First-principles data

(112̄0)-oriented Ge₃P₂Se₃ surface (R3m) by r²SCAN+D4 → surface energy σ 0.29 J/m^2
InBiTe (Pnma) by HSE06 → calculated Eg^dir 0.96 eV
BiSc₂Se (R3̄m), neutral selenium-site vacancy (V_Se), Se-rich by r2SCAN → ΔEf 4.48 eV
(100)-oriented AlZn₂PN₄ surface (I4̄) by r2SCAN → surface energy σ 2.49 J/m^2